{"formula": "triclinic SnCd₂Pb₂Se₅", "sg": "P1̄", "case": "ordered, space group P1̄, 50% unlike pairs", "xc": "MACE-MPA-0 (machine-learned potential)", "energy relative to the C2/m order [meV/atom]": -4.498}
{"formula": "triclinic Sn₂WS₄Se₂", "sg": "P1̄", "case": "P1̄ ordering", "xc": "PET-OMat-S (machine-learned potential)", "remark": "doubtful: it includes the strain energy of another functional's geometry", "energy relative to the C2/m order [meV/atom]": -53.72}